Calculated properties

r2SCAN predicts that Ni4Pd2InSn (Amm2) (remark: doubtful) has a ΔH_mix relative to Ni₆InSn (P-6m2) and Pd₆InSn (P-6m2) of 38.27 meV per atom.